According to r²SCAN+rVV10, MgGaAlTe2Se2 (space group C2) has a volume of 28.6 Å³ per atom.
At the r²SCAN level, Zn₄TeS₃ (space group No. 156) shows a formation energy of -0.81 eV per atom.
According to r²SCAN+rVV10, AgInTeSe (space group No. 24) has a formation energy of -0.40 eV per atom.
According to r²SCAN+rVV10, PdGeTe3 (space group R-3m) has a bulk modulus of 42 GPa.
According to r²SCAN+rVV10, Hf(SeO₃)₂ (space group No. 205) has a bulk modulus of 37 GPa.
According to r²SCAN+rVV10, Ti₂Nb₄Cd₄Al₂C₃ (space group No. 166) has a shear modulus of 76 GPa and a Young's modulus of 192 GPa.
At the GGA-PBEsol level, LiAl₇O₂N₆ (space group No. 10) shows a shear modulus of 93 GPa and a Young's modulus of 234 GPa.
At the DFT-LDA level, the MoB₄(101̄1) surface (space group No. 166) shows a surface energy of 2.78 J/m².